Computed values

formula	space group	system	functional	remark	result
orthorhombic Fe2CaO4	Cmcm	uniaxial strain ε = -1% along [001]	rigid-ion Morse (force field)	-	strain-induced change in total energy 0.794 meV/atom; uniaxial stress σ (positive in tension) -2.481 GPa
rhombohedral GaBNSb	R3m	-	r²SCAN+rVV10	-	near-Fermi-level density of states (DOS, window half-width ≈ 0.2 eV) 0.109 states/eV per atom
delafossite CuInO2	R-3m	+1.5% biaxial strain in the (11-20) plane	DFT-PBEsol	-	lattice strain Δd/d_0 of the (11-20) planes -1.486 %
orthorhombic Sn8AuPt	C222	-	SevenNet-0 (machine-learned potential)	without LO-TO splitting	ω_max(Γ) 134 1/cm